1. Ir3PdAl4 in P4/mmm: r²SCAN resistivity times mean free path along worst axis 21.8 ×10⁻¹⁶ Ω m²
2. Zr2CoNi in P21/m: r²SCAN resistivity times mean free path along worst axis 17.6 ×10⁻¹⁶ Ω m²
3. Sr2MgIr4Ge3 in P-4m2: r²SCAN resistivity times mean free path along worst axis 23.6 ×10⁻¹⁶ Ω m²
4. lanthanum phosphide (LaP) in P63/mmc: r2SCAN+rVV10 resistivity times mean free path along worst axis 467 ×10⁻¹⁶ Ω m²
5. ScMoRh6 in P4/mmm: r²SCAN resistivity times mean free path along worst axis 11.5 ×10⁻¹⁶ Ω m²
6. Cu2Sn in P4/nmm: r²SCAN resistivity times mean free path along worst axis 10.4 ×10⁻¹⁶ Ω m²
7. Y6Si2SbSe3 in C2/m: r2SCAN+rVV10 resistivity times mean free path along worst axis 48.8 ×10⁻¹⁶ Ω m²
8. IrPtGe2 in P21/m: r²SCAN resistivity times mean free path along worst axis 53.6 ×10⁻¹⁶ Ω m²
9. Mo4Co3 in P6/mmm: r²SCAN resistivity times mean free path along worst axis 12.4 ×10⁻¹⁶ Ω m², spin polarisation of current 4 %
10. Sr2Pd3PtSb4 in P-4m2: r²SCAN resistivity times mean free path along worst axis 48.6 ×10⁻¹⁶ Ω m²
11. BaRhGe3 in I4mm: r²SCAN resistivity times mean free path along worst axis 22.8 ×10⁻¹⁶ Ω m²
12. Cr3Ni in Cmmm: r²SCAN resistivity times mean free path along worst axis 22.0 ×10⁻¹⁶ Ω m²
13. CrRh2Pd in P4/mmm: r²SCAN resistivity times mean free path along worst axis 15.7 ×10⁻¹⁶ Ω m²
14. Ba2Ag3In2 in Cmcm: r²SCAN resistivity times mean free path along worst axis 28.5 ×10⁻¹⁶ Ω m²
15. MnNi2Cu in P4/mmm: r²SCAN resistivity times mean free path along worst axis 11.7 ×10⁻¹⁶ Ω m², spin polarisation of current 72 %
16. NbNiRh in Amm2: r²SCAN resistivity times mean free path along worst axis 36.6 ×10⁻¹⁶ Ω m²